Computed values

Compound, Space group, Case, Theory, Remark, Result
C15 Co2Nb, Fd-3m, "As_{Co} defect, 1 of 16 replaced", PET-OMat-S (machine-learned potential), -, ΔE_sub -0.9 eV
Ni3YZn2, Cmmm, "Ti_{Y} defect, 1 of 6 replaced", r2SCAN, -, density of states within about 0.4 eV of the Fermi energy 0.636 states/eV per atom
Br2ITi, Ama2, "V_{Ti} (q = 0) defect, 32-atom supercell, referenced to the pure elements", PET-OMat-S (machine-learned potential), doubtful: it includes the strain energy of another functional's geometry, formation energy 2.3 eV
LaPdNiSb2, P4/nmm, -, PET-OMat-S (machine-learned potential), -, G_Hill 28.41 GPa; isotropic Young's modulus in the Voigt–Reuss–Hill (VRH) scheme 77.46 GPa; c11 131.4 GPa; c12 67.88 GPa; c13 79.80 GPa; c33 132.2 GPa
6R-CaSi2, R-3m, "(11-20) surface, 7.7 Å film", HSE06, -, work function φ 3.5 eV
WMoC, P-3m1, "(10-10) surface, 5.3 Å film", r2SCAN, -, work function φ 3.8 eV
CdO3Sr2, Immm, "V_{O} (q = 0) defect (site 2 of 2), supercell of 30 atoms", HSE06, -, calculated max. energy gap near E_F 2.056 eV; calculated energy of the lowest unoccupied state relative to the highest occupied state 2.056 eV
ordered Cs0.75Rb0.25CO, Amm2, -, r2SCAN, doubtful: the cell and its end members may not have kept one structure, energy relative to the composition-weighted average of CsCO and RbCO in their I4/mmm forms 6.923 meV atom⁻¹